compound & space group & case & method & result \\
\hline
MoIr5Al4 & P4/mmm, no. 123 & (101) face, 11.4-Å-thick slab & BEEF-vdW & mean density of states in a window of roughly ±0.2 eV centred on EF 0.399 states/eV per atom \\
SrPdSi3 & I4mm & (100) surface, 10.7 Å film & r2SCAN & nearest-neighbor distance averaged over all atoms 2.578 Å; geometric slab thickness excluding atomic radii 8.614 Å; separation of the closest pair of atoms 2.347 Å \\
MgCuSb & P63mc, no. 186 & (10-10) face, 3.7-Å-thick slab & r2SCAN & surface energy σ 0.82 J m⁻² \\
In2Al4N5As & P3m1 & Pb substituting for In (site 2 of 2), 1 in 8 & PET-OMat-S (machine-learned potential) & substitution energy E_sub 2.35 eV \\
YF3 & P-3c1 & (0001) surface, 10.4 Å film & PBEsol & surface energy σ 0.52 J m⁻² \\
FeNiGe4 & Cmmm, no. 65 & - & PBEsol & mean density of states in a window of roughly ±0.4 eV centred on EF 0.377 states/eV per atom; spin polarization P close to the Fermi level 7.10 %; maximum spin magnetic moment on a single atom 0.856 Bohr magnetons \\
AgSn2Sb3 & Cc, no. 9 & - & optB88-vdW & mean density of states in a window of roughly ±0.4 eV centred on EF 0.181 states/eV per atom \\
MgLaNi2Ga2 & P-3m1, no. 164 & (11-20) face, 4.2-Å-thick slab & r2SCAN & WF 3.72 eV \\
CaPd4Ga6 & P-6m2, no. 187 & platinum on the palladium site (9-fold site), 1-in-12 replacement & PBEsol & substitution energy E_sub -0.30 eV \\
Ba2RuSnO6 & Fm-3m & neutral Sn interstitial, 30-atom cell & PBEsol & mean density of states in a window of roughly ±0.4 eV centred on EF 0.316 states/eV per atom; spin polarization P close to the Fermi level -59.74 %; total spin moment ms of the cell 4 Bohr magnetons; maximum spin magnetic moment on a single atom 0.897 Bohr magnetons \\
Ti6AlSn & P-3m1, no. 164 & - & r2SCAN & average volume per atom 17.2 Å³/atom \\
LaI3 & Cmcm & sheet, 3 layers & LDA & ionization potential 6.21 eV \\
Cd3ZnSTe3 & Amm2, no. 38 & - & PET-OMat-S+D3(BJ) (machine-learned potential) & E_form -0.38 eV per atom \\
VMoN2 & P-6m2, no. 187 & - & HSE12s & mean density of states in a window of roughly ±0.2 eV centred on EF 0.418 states/eV per atom; average electron speed at the Fermi level 4.968 10⁵ m/s \\
MnPt4CoNi3 & Imm2, no. 44 & - & PBEsol & mean density of states in a window of roughly ±0.4 eV centred on EF 1.202 states/eV per atom; spin polarization P close to the Fermi level -27.92 %; maximum spin magnetic moment on a single atom 3.209 Bohr magnetons; mixing enthalpy with respect to I4/mmm MnPt4Ni4 and I4/mmm MnPt4Co4 0.117 meV per atom \\
Sc2NiIn2Sn4 & Cmmm & - & HSE06 & mean density of states in a window of roughly ±0.2 eV centred on EF 0.447 states/eV per atom \\